First-principles data

UB3H12 (#226)
functional: r2SCAN
depth of the other spin channel's band edge below the valence band maximum: 3.99 eV
E_CBM(opposite spin) − E_CBM: 0.49 eV

InEuGe2O7 (#5)
functional: r2SCAN
depth of the other spin channel's band edge below the valence band maximum: 0.47 eV
E_CBM(opposite spin) − E_CBM: 2.62 eV

VNpCsCl6 (#149)
functional: r2SCAN+U
depth of the other spin channel's band edge below the valence band maximum: 2.50 eV
E_CBM(opposite spin) − E_CBM: 0.77 eV

AmAl2Si2O8 (#165)
functional: r2SCAN
depth of the other spin channel's band edge below the valence band maximum: 4.64 eV
E_CBM(opposite spin) − E_CBM: 0.26 eV